Within LDA, matlockite-type BaFCl in P4/nmm (at 3 GPa) is found to have a theoretical direct band gap of 4.957 eV.